* isolated Ta adatom on free-standing 1H-phase monolayer MoS$_{2}$ with one S vacancy in the top surface, strained biaxially by +4% (tensile), at the transition state for passing through: r2SCAN+rVV10 height above the sheet's mid-plane 0.04 Å, Bader charge of Ta 1.48 e, Hirshfeld moment of Ta 0.04 μB, net spin moment 1 μB, shortest Ta-S distance 2.38 Å, shortest Ta-Mo distance 2.51 Å